compound & space group & system & theory & remark & result \\
\hline
LaTiSi & No. 129 & - & TPSS & - & electronic density of states near the Fermi level (within about 0.4 eV) 1.226 states/eV per atom \\
BaB2GeO6 & R-3 & Ga substituting for Ge, 1 in 7 & optB88-vdW & - & total magnetization of the cell 0.989 μ_B; maximum spin magnetic moment on a single atom 0.067 μ_B \\
Ni3GeSi2 & P21/m & - & PBEsol & - & computed band-gap energy 0.00 eV \\
La2O3 & No. 12 & N substituting for O (NO) (6-fold site), doped at 1 in 18, biaxially strained by -1% in the (11-20) plane & PBEsol & - & cell length a 6.695 Å; unit-cell parameter b 3.965 Å; length of lattice vector c 5.976 Å; average nearest-neighbor distance at the 6-coordinate dopant site 2.719 Å; change in average atomic volume 0.511 % \\
ScIr3B2 & P6/mmm & Mg substituting for Sc, 16.7% Mg & r2SCAN+SOC & doubtful: the cell's symmetry or starting geometry may have kept it from a lower structure & electronic density of states near the Fermi level (within about 0.4 eV) 0.266 states/eV per atom \\
NiPd5Fe2 & I4/mmm & - & PET-OMat-S (machine-learned potential) & - & formation energy per atom -0.08 eV/atom \\
Pd5Ag & No. 123 & (110) facet, 11.7 Å thick & LDA & doubtful & electronic density of states near the Fermi level (within about 0.2 eV) 1.747 states/eV per atom \\
ScWN3 & No. 11 & - & PBEsol & - & formation energy per atom -1.06 eV/atom \\